DFT results

LAK on r²SCAN geometries predicts that an In atom (bonded to 6 O at 2.12 to 2.30 Å) in amorphous In-Zn oxide (In:Zn = 1:2) (defect-free, quenched sample 6) (remark: such values missed their lab check, which had only other elements; a learned potential made the glass) has a C_Q(¹¹⁵In) of 106 MHz.
r2SCAN meta-GGA predicts that an In atom (bonded to 5 O; 3.97 Å from the defect) at an O vacancy holding two H (charge 0; as two H on metals; the missing O was bonded to 1 In, 1 Ga and 2 Zn; nearest metals Ga at 1.6 Å, Zn at 1.9 Å, In at 2.5 Å, Zn at 2.7 Å and Zn at 3.4 Å) in a-In–Ga–Zn–O with cation ratio In:Ga:Zn = 4:2:3 (remark: such values missed their lab check, which had only other elements; a learned potential made the glass) has a C_Q(¹¹⁵In) of -201 MHz and an EFG asymmetry parameter η of 0.79.
HSE06 on r²SCAN geometries predicts that an In atom (neighbours O at 2.08, 2.11, 2.13, 2.31 and 2.41 Å; H at 1.94 Å; nearest metal In at 3.12 Å; 1.94 Å from the defect) at an O vacancy holding two H (charge +2; as one H on metal and a hydroxyl; the missing O was bonded to 3 In and 1 Ga; nearest metals In at 2.1 Å, In at 2.2 Å, Ga at 2.4 Å, In at 2.4 Å and Ga at 3.7 Å) in a-In–Ga–Zn–O with cation ratio In:Ga:Zn = 3:2:1 (remark: such values missed their lab check, which had only other elements; a learned potential made the glass) has a C_Q(¹¹⁵In) of 353 MHz and an EFG asymmetry parameter η of 0.35.
LAK on r²SCAN geometries gives an In atom (bonded to 5 O and 1 H; to 5 O without the defect; 2.34 Å from the defect) at interstitial H (charge -1; as H on metal; nearest metals Ga at 1.6 Å, In at 2.3 Å, Ga at 3.0 Å, In at 3.1 Å and Ga at 3.2 Å) in amorphous In-Ga oxide (In:Ga = 1:5) (remark: such values missed their lab check, which had only other elements; a learned potential made the glass; usually not the lowest form at this charge) a C_Q(¹¹⁵In) of 128 MHz.
LAK on r²SCAN geometries predicts that an In atom (bonded to 6 O; 3.59 Å from the defect) at an O vacancy with one H 3.4 Å away (charge -1; as H on metal; the missing O was bonded to 1 Ga and 2 Zn; the metals nearest to the vacant site are Zn at 1.6 Å, Zn at 1.7 Å, Zn at 2.1 Å, Zn at 2.2 Å and Zn at 3.3 Å) in a-In–Ga–Zn–O with cation ratio In:Ga:Zn = 1:1:4 (remark: such values missed their lab check, which had only other elements; a learned potential made the glass; it may ionize in a larger cell; metals trap two of the electrons, and in HSE06 such forms are almost never as stable as charge +1; includes a lasting rearrangement of the glass) has a C_Q(¹¹⁵In) of 207 MHz.
HSE06 on r²SCAN geometries predicts that an In atom (bonded to 5 O; to 6 O without the defect; 2.66 Å from the defect) at interstitial H (charge -1; as a hydroxyl; nearest metals In at 2.5 Å, In at 2.5 Å, Zn at 2.5 Å, In at 2.6 Å and In at 2.7 Å) in a-In–Ga–Zn–O with cation ratio In:Ga:Zn = 5:1:3 (remark: such values missed their lab check, which had only other elements; a learned potential made the glass; it may ionize in a larger cell; metals trap two of the electrons, and in HSE06 such forms are almost never as stable as charge +1; includes a lasting rearrangement of the glass) has a C_Q(¹¹⁵In) of -170 MHz.
LAK on r²SCAN geometries gives an In atom (bonded to 5 O; 2.22 Å from the defect) at an O vacancy (charge +2; the missing O was bonded to 4 In; nearest metals In at 2.1 Å, In at 2.2 Å, In at 2.2 Å, In at 2.2 Å and Ga at 3.4 Å) in amorphous oxide of In and Ga in the atomic ratio 1:1 (remark: such values missed their lab check, which had only other elements; a learned potential made the glass) a C_Q(¹¹⁵In) of 166 MHz.
LAK on r²SCAN geometries gives an In atom (bonded to 5 O; 3.91 Å from the defect) at interstitial H (charge -1; as H on metal; nearest metals Zn at 1.7 Å, In at 2.1 Å, In at 3.0 Å, Zn at 3.3 Å and In at 3.9 Å) in amorphous oxide of In and Zn in the atomic ratio 2:1 (remark: such values missed their lab check, which had only other elements; a learned potential made the glass; usually not the lowest form at this charge) a C_Q(¹¹⁵In) of -170 MHz.
LAK on r²SCAN geometries predicts that an In atom (with a share of the trapped electrons; neighbours O at 2.13, 2.14, 2.19 and 2.33 Å; nearest metal In at 2.92 Å; 2.01 Å from the defect) at an O vacancy (charge 0; the missing O was bonded to 4 In; nearest metals In at 1.4 Å, In at 2.0 Å, In at 2.4 Å, In at 2.5 Å and Zn at 3.3 Å) in amorphous oxide of In and Zn in the atomic ratio 1:1 (remark: such values missed their lab check, which had only other elements; a learned potential made the glass) has a C_Q(¹¹⁵In) of -212 MHz and an EFG asymmetry parameter η of 0.58.
HSE06 on r²SCAN geometries gives an In atom (with a share of the trapped electrons; neighbours O at 2.16, 2.19, 2.24 and 2.27 Å; nearest metal In at 2.84 Å; 2.75 Å from the defect) at interstitial H (charge -1; as a hydroxyl; nearest metals Zn at 2.5 Å, Zn at 2.6 Å, In at 2.7 Å, In at 2.8 Å and In at 3.1 Å) in a-In–Ga–Zn–O with cation ratio In:Ga:Zn = 1:3:6 (remark: such values missed their lab check, which had only other elements; a learned potential made the glass; metals trap two of the electrons, and in HSE06 such forms are almost never as stable as charge +1) a C_Q(¹¹⁵In) of 338 MHz and an EFG asymmetry parameter η of 0.81.
LAK on r²SCAN geometries gives an In atom (with a share of the trapped electrons; neighbours O at 2.12, 2.19, 2.24 and 2.45 Å; nearest metal Zn at 2.67 Å; 4.18 Å from the defect) at interstitial H (charge -1; as a hydroxyl; nearest metals Ga at 2.3 Å, In at 2.8 Å, In at 2.8 Å, In at 2.9 Å and Ga at 2.9 Å) in a-In–Ga–Zn–O with cation ratio In:Ga:Zn = 2:3:1 (remark: such values missed their lab check, which had only other elements; a learned potential made the glass; metals trap two of the electrons, and in HSE06 such forms are almost never as stable as charge +1; includes a lasting rearrangement of the glass; the sign means little, as η is near 1) a C_Q(¹¹⁵In) of -271 MHz and an EFG asymmetry parameter η of 1.
HSE06 on r²SCAN geometries gives an In atom (bonded to 6 O; 3.83 Å from the defect) at an O vacancy holding one H (charge +1; as H on metal; the missing O was bonded to 2 In, 1 Ga and 1 Zn; nearest metals Ga at 1.9 Å, In at 2.3 Å, Zn at 2.5 Å, In at 2.7 Å and In at 3.9 Å) in a-In–Ga–Zn–O with cation ratio In:Ga:Zn = 4:1:1 (remark: such values missed their lab check, which had only other elements; a learned potential made the glass) a C_Q(¹¹⁵In) of 188 MHz.
HSE06 on r²SCAN geometries gives an In atom (bonded to 6 O; 2.62 Å from the defect) at interstitial H (charge -1; as a hydroxyl; nearest metals Ga at 2.3 Å, In at 2.4 Å, Ga at 2.6 Å, In at 2.6 Å and In at 3.4 Å) in amorphous In-Ga oxide (In:Ga = 3:1) (remark: such values missed their lab check, which had only other elements; a learned potential made the glass; it may ionize in a larger cell; metals trap two of the electrons, and in HSE06 such forms are almost never as stable as charge +1) a C_Q(¹¹⁵In) of 198 MHz.
r²SCAN with semicore states gives an In atom (bonded to 6 O at 2.09 to 2.40 Å) in amorphous oxide of In and Ga in the atomic ratio 2:1 (undefected host, quenched structure no. 6) (remark: such values missed their lab check, which had only other elements; a learned potential made the glass; the sign means little, as η is near 1) a C_Q(¹¹⁵In) of 132 MHz.
HSE06 on r²SCAN geometries gives an In atom (with a share of the trapped electrons; neighbours O at 2.10, 2.15, 2.18 and 2.58 Å; nearest metal Zn at 2.65 Å; 4.13 Å from the defect) at interstitial H (charge -1; as a hydroxyl; nearest metals Zn at 2.5 Å, Zn at 2.6 Å, Ga at 2.6 Å, Zn at 2.7 Å and Zn at 3.0 Å) in amorphous In-Ga-Zn oxide (In:Ga:Zn = 5:1:6) (remark: such values missed their lab check, which had only other elements; a learned potential made the glass; it may ionize in a larger cell; metals trap two of the electrons, and in HSE06 such forms are almost never as stable as charge +1; includes a lasting rearrangement of the glass) a C_Q(¹¹⁵In) of -297 MHz and an EFG asymmetry parameter η of 0.65.
LAK on r²SCAN geometries predicts that an In atom (bonded to 6 O at 2.07 to 2.40 Å) in amorphous oxide of In and Zn in the atomic ratio 5:1 (undefected host, quenched structure no. 5) (remark: such values missed their lab check, which had only other elements; a learned potential made the glass) has a C_Q(¹¹⁵In) of -313 MHz.
LAK on r²SCAN geometries gives an In atom (bonded to 5 O at 2.12 to 2.20 Å) in amorphous In2O3 (a-In2O3) (undefected host, quenched structure no. 7) (remark: such values missed their lab check, which had only other elements; a learned potential made the glass) a C_Q(¹¹⁵In) of 290 MHz.
r2SCAN meta-GGA gives an In atom (neighbours O at 2.08, 2.11, 2.12, 2.13 and 2.17 Å; nearest metal Zn at 2.96 Å; 2.32 Å from the defect) at an O vacancy (charge +2; the missing O was bonded to 2 In and 1 Ga; nearest metals In at 2.0 Å, In at 2.3 Å, Ga at 2.5 Å, In at 3.1 Å and In at 3.4 Å) in a-In–Ga–Zn–O with cation ratio In:Ga:Zn = 2:1:1 (remark: such values missed their lab check, which had only other elements; a learned potential made the glass; includes a lasting rearrangement of the glass) a C_Q(¹¹⁵In) of 257 MHz and an EFG asymmetry parameter η of 0.63.
LAK on r²SCAN geometries gives an In atom (bonded to 5 O; to 6 O without the defect; 3.34 Å from the defect) at interstitial H (charge -1; as H on metal; nearest metals Ga at 1.8 Å, In at 2.1 Å, In at 2.4 Å, In at 3.3 Å and Ga at 3.5 Å) in amorphous oxide of In and Ga in the atomic ratio 1:2 (remark: such values missed their lab check, which had only other elements; a learned potential made the glass; usually not the lowest form at this charge; includes a lasting rearrangement of the glass) a C_Q(¹¹⁵In) of 387 MHz.
HSE06 on r²SCAN geometries gives an In atom (bonded to 5 O; to 6 O without the defect; 2.47 Å from the defect) at an O vacancy holding one H (charge +1; as H on metal; the missing O was bonded to 1 In, 1 Ga and 2 Zn; nearest metals Ga at 1.8 Å, Zn at 2.2 Å, In at 2.5 Å, Zn at 2.9 Å and Ga at 3.2 Å) in a-In–Ga–Zn–O with cation ratio In:Ga:Zn = 1:1:2 (remark: such values missed their lab check, which had only other elements; a learned potential made the glass) a C_Q(¹¹⁵In) of 447 MHz.
HSE06 on r²SCAN geometries predicts that an In atom (bonded to 5 O; 3.74 Å from the defect) at interstitial H (charge +1; as a hydroxyl; nearest metals Zn at 2.2 Å, Zn at 2.4 Å, Zn at 2.4 Å, Zn at 2.5 Å and Zn at 3.2 Å) in a-In–Ga–Zn–O with cation ratio In:Ga:Zn = 2:1:3 (remark: such values missed their lab check, which had only other elements; a learned potential made the glass; includes a lasting rearrangement of the glass) has a C_Q(¹¹⁵In) of 225 MHz.
LAK on r²SCAN geometries gives an In atom (with a share of the trapped electrons; neighbours O at 2.16, 2.19 and 2.40 Å; H at 2.00 Å; nearest metal In at 2.84 Å; 1.63 Å from the defect) at an O vacancy holding one H (charge -1; as H on metal; the missing O was bonded to 3 In and 1 Zn; nearest metals In at 1.6 Å, In at 2.0 Å, Zn at 2.3 Å, In at 2.7 Å and In at 3.6 Å) in amorphous oxide of In and Zn in the atomic ratio 1:3 (remark: such values missed their lab check, which had only other elements; a learned potential made the glass; it may ionize in a larger cell; metals trap two of the electrons, and in HSE06 such forms are almost never as stable as charge +1) a C_Q(¹¹⁵In) of -290 MHz and an EFG asymmetry parameter η of 0.83.
LAK on r²SCAN geometries gives an In atom (bonded to 6 O; 3.35 Å from the defect) at an O vacancy holding two H (charge 0; as two H on metals; the missing O was bonded to 2 Ga and 2 Zn; nearest metals Zn at 1.9 Å, Ga at 2.0 Å, Ga at 2.1 Å, Zn at 2.4 Å and Zn at 3.4 Å) in a-In–Ga–Zn–O with cation ratio In:Ga:Zn = 1:3:2 (remark: such values missed their lab check, which had only other elements; a learned potential made the glass) a C_Q(¹¹⁵In) of 221 MHz.
LAK on r²SCAN geometries predicts that an In atom (bonded to 6 O; 2.86 Å from the defect) at interstitial H (charge +1; as a hydroxyl; nearest metals Ga at 2.4 Å, Zn at 2.5 Å, In at 2.9 Å, Zn at 3.0 Å and Ga at 3.3 Å) in a-InGaZnO4 model prepared by cooling at 3 K/ps (remark: such values missed their lab check, which had only other elements; a learned potential made the glass) has a C_Q(¹¹⁵In) of 193 MHz.
HSE06 on r²SCAN geometries gives an In atom (bonded to 6 O; 3.87 Å from the defect) at an O vacancy (charge 0; the missing O was bonded to 1 In and 2 Zn; nearest metals Zn at 1.7 Å, Zn at 1.8 Å, In at 1.8 Å, In at 3.2 Å and Ga at 3.5 Å) in amorphous In-Ga-Zn oxide (In:Ga:Zn = 3:1:2) (remark: such values missed their lab check, which had only other elements; a learned potential made the glass) a C_Q(¹¹⁵In) of -113 MHz.
HSE06 on r²SCAN geometries predicts that an In atom (bonded to 4 O; 3.79 Å from the defect) at interstitial H (charge -1; as a hydroxyl; nearest metals Zn at 2.5 Å, Zn at 2.5 Å, Zn at 2.6 Å, Zn at 2.7 Å and In at 2.9 Å) in amorphous oxide of In and Zn in the atomic ratio 1:5 (remark: such values missed their lab check, which had only other elements; a learned potential made the glass; it may ionize in a larger cell; metals trap two of the electrons, and in HSE06 such forms are almost never as stable as charge +1; includes a lasting rearrangement of the glass) has a C_Q(¹¹⁵In) of -216 MHz.
HSE06 on r²SCAN geometries gives an In atom (bonded to 5 O; 3.30 Å from the defect) at an O vacancy (charge 0; the missing O was bonded to 1 In, 1 Ga and 1 Zn; nearest metals Ga at 1.6 Å, In at 1.6 Å, Zn at 2.0 Å, In at 3.3 Å and Zn at 3.4 Å) in a-In–Ga–Zn–O with cation ratio In:Ga:Zn = 2:1:2 (remark: such values missed their lab check, which had only other elements; a learned potential made the glass) a C_Q(¹¹⁵In) of -219 MHz.
HSE06 on r²SCAN geometries gives an In atom (bonded to 5 O; 3.04 Å from the defect) at interstitial H (charge +1; as a hydroxyl; nearest metals Zn at 2.3 Å, In at 2.6 Å, In at 2.6 Å, In at 2.6 Å and In at 3.0 Å) in a-In–Ga–Zn–O with cation ratio In:Ga:Zn = 3:1:1 (remark: such values missed their lab check, which had only other elements; a learned potential made the glass; the structure isn't a minimum in HSE06; includes a lasting rearrangement of the glass) a C_Q(¹¹⁵In) of -231 MHz.
HSE06 on r²SCAN geometries predicts that an In atom (bonded to 6 O; 2.74 Å from the defect) at interstitial H (charge -1; as a hydroxyl; nearest metals In at 2.5 Å, Zn at 2.6 Å, In at 2.7 Å, In at 2.7 Å and Zn at 2.8 Å) in a-In–Ga–Zn–O with cation ratio In:Ga:Zn = 1:2:1 (remark: such values missed their lab check, which had only other elements; a learned potential made the glass; it may ionize in a larger cell; metals trap two of the electrons, and in HSE06 such forms are almost never as stable as charge +1; includes a lasting rearrangement of the glass) has a C_Q(¹¹⁵In) of 97 MHz.